DFT results

Crystal & Symmetry & System & Method & Remark & Electron effective mass m* [m0] & expt. \\
\hline
M'-YTaO4 & P2/c & - & PBEsol & - & 1.68 & - \\
tetragonal ordered HfSi0.5Ge0.5O4 & I-4 & - & PBEsol & - & 1.22 & - \\
CSiO4 & F-43m & - & PBEsol & - & 0.64 & - \\
monoclinic AlNbO4 & P21 & on the lattice of ScNbO4 & PBE & - & 2.39 & - \\
trigonal Ga2AlN3 & P3m1 & +3% biaxial strain in the (0001) plane & PBE & - & 0.17 & - \\
monoclinic K2WO4 & C2/m & +1.6% biaxial strain in the (001) plane, other dimensions held & PBEsol & - & 0.59 & - \\
hexagonal K3Sb & P63/mmc & - & GLLB-SC & - & 0.25 & - \\
monoclinic Ga3Al4P2As5 & Cm & -3% biaxial strain in the (010) plane & PBEsol & - & 0.33 & - \\
Y2GeSiO7 & Cm & - & PBE & - & 0.49 & - \\
Pb2ZrTiO6 & P4mm & - & LDA & doubtful & 0.80 & - \\
trigonal Sc2Ge2Se5 & P-3m1 & - & r2SCAN & - & 0.29 & - \\
Cd2HgS3 & P3m1 & - & r2SCAN & - & 0.07 & - \\
BaSrHf2O6 & P4/mmm & - & PBE & - & 0.45 & - \\
InAl2AsP2 & Cm & - & r2SCAN & doubtful & 0.34 & - \\
Rb2LiBiCl6 & P4/mmm & - & revPBE & - & 0.22 & - \\
InGaAlP3 & Cm & -1.6% biaxial strain in the (100) plane & rev-vdW-DF2 & - & 0.35 & - \\
trigonal ordered AlSe0.75S0.25 & P3m1 & - & PBE+rVV10L & - & 0.48 & - \\
orthorhombic ordered Cd0.5Zn0.5Se0.75Te0.25 & Pmm2 & - & revPBE & - & 0.07 & - \\
rhombohedral Al2Se3 & R-3c & - & PBE & - & 0.10 & - \\
Bi2O3 & R-3c & - & r2SCAN & - & 0.71 & - \\
monoclinic YGa4N5 & C2/m & - & r2SCAN & - & 0.17 & - \\
hexagonal SnO2 & P6222 & - & LDA & - & 0.34 & SnO2 (P42/mnm): electron mass 0.3 m_e (density-of-states) \\
SnPtS2Se2 & - & nanosheet & rSCAN & - & 0.51 & - \\
MgY2Te4 & P-6m2 & +1% biaxial strain in the (0001) plane & revPBE & - & 1.09 & - \\
rhombohedral ordered LiTa0.5Nb0.5O3 & R-3 & +2% biaxial strain in the (0001) plane, other dimensions held & PBEsol & - & 0.58 & - \\
tetragonal CaTiO3 & I4/mcm & -3% uniaxial strain along [110], other dimensions held & r2SCAN & doubtful & 0.90 & - \\
rhombohedral YVN2Br2 & R3m & - & PBE+D3(BJ) & - & 5.71 & - \\
monoclinic ordered Al1.5Ga0.5O3 & Cm & -4.5% biaxial strain in the (010) plane, other dimensions held & LDA & - & 0.38 & - \\
cubic SrTiO3 & Pm-3m & - & LAK & - & 0.65 & electron mass 1.3 m_e (density-of-states, degenerate n-type, Schottky barrier tunnelling) \\
Ca2BiCl & P3m1 & - & LDA & - & 0.23 & - \\
wurtzite MgO & P63mc & - & r2SCAN & - & 0.36 & - \\
rhombohedral ScInGa2O6 & R3 & - & PBE & - & 0.30 & - \\